formula & space group & functional & theoretical E$_{gap}$ [eV] \\
\hline
CaGa4N4 & P-3m1 & r2SCANh & 2.33 \\
Hf3Ru2Si3 & Cmcm & DFT (PBE) & 0.00 \\